Simulation summary

bare W(110) surface, reaction RuCpEt(CO)2 → C9H9O2Ru* + H* (by C-H scission; RuCpEt(CO)2 = dicarbonyl(cyclopentadienyl)(ethyl)ruthenium), surface cell area 1.13 nm² | r2SCAN+rVV10 | q_Bader of the reacting W atom at the transition state: 0.64 e | q_Bader of the reacting C atom at the transition state: -0.38 e | q_Bader of the reacting H atom at the transition state: -0.22 e